At the rMS-RPBEl level, Ta$_{3}$TiMn$_{8}$In$_{4}$ (Pm-3m, No. 221) (remark: doubtful) shows a calculated band gap E$_{g}$ of 0.00 eV.
According to DFT-r2SCAN, Ga$_{4}$NPAs$_{2}$ (I-42m, No. 121) has a calculated band gap E$_{g}$ of 0.42 eV.